First-principles data

We ran DFT (LDA) on a neutral In monovacancy (V_In) (next to 2 As and 2 P) in As₂Ga₃In₃P₄ (Pmm2, No. 25) (24-atom cell, from the pure elements) (remark: doubtful: it includes the strain energy of another functional's geometry) and found that its E_form is 2.68 eV.

We ran MS-B86bl on a neutral P monovacancy (V_P) (site 5 of 6) in Al₄B₃GaP₈ (Cm, No. 8) (32-atom cell, from the pure elements) (remark: doubtful: it includes the strain energy of another functional's geometry) and found that its E_form is 2.20 eV.

When a neutral Cu monovacancy (V_Cu) in a sheet of CuGeO₃ (30-atom cell, from the pure elements) is calculated with DFT-PBEsol (remark: not the ground state), the E_form is 2.02 eV.

We ran DFT-PBEsol on a neutral Se-on-Sn antisite in Sc4SnC2Se (P-6m2) (32-atom cell, from the pure elements) and found that its E_form is -0.72 eV.

When neutral Zn on the Mg site (Zn_Mg) in ordered SrMg₀.₅Zn₀.₅Bi₂ (C2, No. 5) (32-atom cell, from the pure elements) is calculated with BEEF-vdW (remark: doubtful: it includes the strain energy of another functional's geometry), the E_form is 0.62 eV.

When neutral Zr on the Nb site (Zr_Nb) in NbZr₂ (P4/nmm, No. 129) (24-atom cell, Nb-rich) is calculated with DFT-r2SCAN, the E_form is 0.21 eV.

We ran DFT-HSE06 on neutral Ni on the Rh site (Ni_Rh) in NiRh₄ (I4/m, No. 87) (30-atom cell, Rh-rich) (remark: doubtful: it includes the strain energy of another functional's geometry) and found that its E_form is -0.01 eV.

We ran DFT (LDA) on neutral Br on the Y site (Br_Y) in a sheet of Br₃Y (32-atom cell, Br-rich) (remark: doubtful: it includes the strain energy of another functional's geometry) and found that its E_form is 0.38 eV.

We ran DFT-r2SCAN on neutral Cu on the Co site (Cu_Co) in Co₃CuNb₂ (R3̄m, No. 166) (24-atom cell, from the pure elements) (remark: doubtful: the cells may be in different spin or electronic states, so their differences needn't come from the stated change) and found that its E_form is 0.13 eV.

We ran r2SCAN+SOC on a neutral Zr monovacancy (V_Zr) (site 2 of 3) in CN₄Nb₂Zr₃ (Cm, No. 8) (30-atom cell, from the pure elements) (remark: doubtful: it includes the strain energy of another functional's geometry) and found that its E_form is 2.13 eV.

When a neutral Pd monovacancy (V_Pd) (site 1 of 2) in InNb₁₂Pd₃ (Pmmm, No. 47) (32-atom cell, from the pure elements) is calculated with PET-OMAD-S (machine-learned potential), the E_form is 3.48 eV.

When a neutral Tl monovacancy (V_Tl) (site 2 of 2) in AsBiTe₄Tl₂ (P2/m, No. 10) (32-atom cell, from the pure elements) is calculated with DFT-PBEsol (remark: doubtful: the cell's symmetry or starting geometry may have kept it from a lower structure), the E_form is 0.81 eV.

We ran DFT-r2SCAN on neutral Ta on the Nb site (Ta_Nb) in Ge₃Nb₄Ta (C2/c, No. 15) (32-atom cell, from the pure elements) and found that its E_form is 0.26 eV.

When neutral Mo on the Co site (Mo_Co) in CoMoNi₂Si₅ (I4̄m2, No. 119) (45-atom cell, from the pure elements) is calculated with r2SCAN-L (remark: doubtful: it includes the strain energy of another functional's geometry), the E_form is 2.08 eV.

When a neutral Sb-on-In antisite (site 6 of 6) in In6P2AsSb3 (Pm) (24-atom cell, from the pure elements) is calculated with PET-OMat-S (machine-learned potential), the E_form is 1.15 eV.

When a neutral S vacancy (site 3 of 3) in Cd8S3Se5 (P3m1) (48-atom cell, from the pure elements) is calculated with DFT-PBEsol, the E_form is 2.78 eV.

We ran DFT-HSE06 on a neutral P-on-As antisite in Al6P3AsSb2 (P3m1) (48-atom cell, from the pure elements) and found that its E_form is -0.09 eV.

When a neutral H interstitial (Hᵢ) in BeCl₃Rb (Cmc2₁, No. 36) (30-atom cell, from the pure elements) is calculated with DFT-PBEsol, the E_form is 2.31 eV.

We ran BLYP on neutral interstitial Al (Alᵢ) in Al₇Ba₂Zn (P4̄m2, No. 115) (40-atom cell, from the pure elements) (remark: doubtful: it includes the strain energy of another functional's geometry) and found that its E_form is 1.73 eV.

We ran DFT-PBEsol on a neutral Zn-on-Bi antisite in AgZnBi (C2/m) (24-atom cell, from the pure elements) (remark: doubtful: a reported test of magnetic order or of stability may not show what is said of it) and found that its E_form is 0.46 eV.

We ran SevenNet-0 (machine-learned potential) on a neutral Ru monovacancy (V_Ru) in Ir₅Ru₄ (I4/mmm, No. 139) (27-atom cell, Ru-rich) and found that its E_form is 1.62 eV.

When neutral Ag on the Sb site (Ag_Sb) in AgBa₃O₉Sb₂ (P3̄m1, No. 164) (45-atom cell, from the pure elements) is calculated with DFT-HSE06 (remark: doubtful: it includes the strain energy of another functional's geometry), the E_form is 5.97 eV.

We ran r2SCAN+D3(BJ)-ATM+SOC on a neutral Pt monovacancy (V_Pt) in PtSi₂Zr (P2₁/m, No. 11) (32-atom cell, from the pure elements) (remark: doubtful: it includes the strain energy of another functional's geometry) and found that its E_form is 3.46 eV.

We ran PET-OMAD-S (machine-learned potential) on a neutral H interstitial (Hᵢ) in La₂P₂PdPt (P6̄m2, No. 187) (24-atom cell, from the pure elements) and found that its E_form is -0.05 eV.